{"formula": "4H-SiC", "sg": "P63mc", "case": "Hg_Si center, 4H polytype, charge 0, spin 1, on the hexagonal site of Si, about Cs symmetry, nucleus: Si with 4 C at 1.84 to 1.88 Å, 1.84 Å from the atom with the most spin", "xc": "PBEsol on HSE06 geometries", "Voronoi spin population of the atom [electrons]": 0.005}
{"formula": "monoclinic HfO2", "sg": "P21/c", "case": "Ir_Hf center, charge -2, spin 1/2, about C1 symmetry, nucleus: Hf with 7 O at 2.05 to 2.27 Å and 1 Ir at 2.85 Å, 2.85 Å from the atom with the most spin", "xc": "HSE06", "remark": "this charge is never the stable one", "Voronoi spin population of the atom [electrons]": -0.005, "atomic d spin population ρ_d (PAW sphere) [electrons]": -0.003}